{"compound": "Zr4IrPd", "space_group": "P4/mcc", "method": "r2SCAN", "reflectance (450 nm) [%]": 50, "reflectance (550 nm) [%]": 58, "reflectance (633 nm) [%]": 62, "reflectance (650 nm) [%]": 61}
{"compound": "Ba2 Ga1 Pd4 Sb3", "space_group": "P-4m2, #115", "method": "r2SCAN", "colour CIELAB (L*)": 76, "colour CIELAB (a*)": -1, "colour CIELAB (b*)": 30, "colour CIELAB (C*)": 30}
{"compound": "FeV2O4", "space_group": "I41/a", "method": "r2SCAN+U", "formation energy [eV per atom]": -2.2}
{"compound": "Bi2 S4 Sr3 Te2", "space_group": "R-3m, #166", "method": "r2SCAN+rVV10 shifted to the HSE06 gap", "calculated onset above band gap [eV]": 0.36, "onset of direct absorption at 10 per μm [eV]": 2.33, "direct absorption at 589 nm [per μm]": 2.2, "efficiency of an ideal solar cell 0.5 μm thick by direct absorption [%]": 22.1}
{"compound": "RaPb3O4", "space_group": "P-62c", "method": "r2SCAN", "calculated least direct gap with spin-orbit coupling [eV]": 2.35}
{"compound": "As1 Bi5 Ca8", "space_group": "I-4, #82", "method": "r2SCAN+rVV10", "plasma frequency [eV]": 1.90, "rms Fermi velocity [×10⁵ m/s]": 2.56, "resistivity times mean free path [×10⁻¹⁶ Ω m²]": 39.3, "lowest plasma frequency [eV]": 1.82, "highest plasma frequency [eV]": 1.95, "resistivity times mean free path along best axis [×10⁻¹⁶ Ω m²]": 36.6}
{"compound": "Au1 Cu5", "space_group": "P4/mmm, #123", "method": "r2SCAN", "mean interband ε2 from 800 to 2500 nm": 15}
{"compound": "Br8 Ga2 In1 Rb1", "space_group": "P-3, #147", "method": "r2SCAN+rVV10", "mean Bader charge (Rb) [e]": 0.89, "mean Bader charge (In) [e]": 0.77, "mean Bader charge (Ga) [e]": 1.39, "mean Bader charge (Br) [e]": -0.56}
{"compound": "Nb1 Sb1", "space_group": "P2_13, #198", "system": "121Sb Mössbauer spectrum", "method": "r2SCAN", "isomer shift against InSb (Sb) [mm/s]": 1.35, "quadrupole coupling (Sb) [mm/s]": 3.82, "field gradient Vzz (Sb) [×10²¹ V/m²]": -8.71, "field gradient's asymmetry (Sb)": 0.00}
{"compound": "Hf1 Na2 S2 Se1", "space_group": "C2/m, #12", "method": "r2SCAN", "mean Bader basin volume (Na) [Å³]": 9.2, "mean Bader basin volume (Hf) [Å³]": 12.7, "mean Bader basin volume (Se) [Å³]": 35.9, "mean Bader basin volume (S) [Å³]": 32.1}
{"compound": "Y4Ag2In5", "space_group": "P2/m", "method": "r2SCAN", "elastic constant (C46) [GPa]": 2.1}
{"compound": "Bi2 Na1 O6 Rh1", "space_group": "R3, #146", "method": "r2SCAN", "electron mass (in the ab plane) [m_e]": 1.2, "electron mass (along c) [m_e]": 1.5}
{"compound": "As1 Ca1 O5 Sb1", "space_group": "P2_12_12_1, #19", "method": "r2SCAN", "nearest neighbours (As–O) [Å]": 1.67, "nearest neighbours (Sb–O) [Å]": 1.91, "nearest neighbours (Ca–O) [Å]": 2.37}
{"compound": "Ce1 Ga6 Ni1", "space_group": "P4/mmm, #123", "method": "r2SCAN", "plasma frequency [eV]": 4.04, "rms Fermi velocity [×10⁵ m/s]": 5.49, "resistivity times mean free path [×10⁻¹⁶ Ω m²]": 18.1, "lowest plasma frequency [eV]": 3.14, "highest plasma frequency [eV]": 4.42, "resistivity times mean free path along best axis [×10⁻¹⁶ Ω m²]": 15.9}
{"compound": "O1 Sc3 Zr1", "space_group": "Cm, #8", "method": "r2SCAN", "bulk modulus [GPa]": 90}
{"compound": "Br1 F2 Pu1", "space_group": "Cmcm, #63", "method": "r2SCAN+U", "nearest neighbours (Pu–F) [Å]": 2.41, "nearest neighbours (Pu–Br) [Å]": 3.01}